compound  symmetry  functional  remark  result
PbRh₆Si₄  P6̄m2  DFT (PBE)  -  net magnetization 0.00 Bohr magnetons per atom
SmScB₂O₆  R3̄  r2SCAN meta-GGA  4f moments left out  net magnetization 0.00 Bohr magnetons per atom
Mg3Ti2O5  I4/mmm  r2SCAN meta-GGA  -  V/N 9.4 A^3/atom
AlIrBa  P4/nmm  r2SCAN+rVV10  -  theoretical density 7.95 g/cm3; formation energy ΔEcp relative to the most competing phases 105 meV/atom; E_coh 5.10 eV atom⁻¹; DOS at the Fermi level 0.44 per eV per atom